Computed values

[r2SCAN meta-GGA] Hf2TaMn3 in No. 164: density = 12.87 g/cm³, energy relative to competing phases = 141 meV atom⁻¹, cohesive energy per atom = 5.07 eV per atom, DOS(EF) = 0.84 per eV per atom
[r2SCAN meta-GGA] MgIn3 in No. 221: density = 6.30 g/cm³, energy relative to competing phases = 15 meV atom⁻¹, cohesive energy per atom = 2.30 eV per atom, DOS(EF) = 0.32 per eV per atom
[r2SCAN meta-GGA] Ni8As in No. 139: density = 9.29 g/cm³, energy relative to competing phases = 46 meV atom⁻¹, cohesive energy per atom = 4.49 eV per atom, DOS(EF) = 0.89 per eV per atom
[r²SCAN+rVV10] RhBi3 in No. 62: density = 11.24 g/cm³, energy relative to competing phases = 41 meV atom⁻¹, cohesive energy per atom = 3.50 eV per atom, DOS(EF) = 0.52 per eV per atom [experiment: density = 11.34 g/cm³ (powder, 293 K, annealed at 250 C, immersion in CCl4)]